Computed values

## H2 O6 P2 Zr1 (P-3), p-type carriers
r2SCAN + SOC results
Seebeck coefficient at 600 K (doping 1e+18 per cm³): 738 μV/K
Seebeck coefficient at 600 K (doping 1e+19 per cm³): 540 μV/K
Seebeck coefficient at 600 K (doping 1e+20 per cm³): 342 μV/K
Seebeck coefficient at 600 K (doping 1e+21 per cm³): 149 μV/K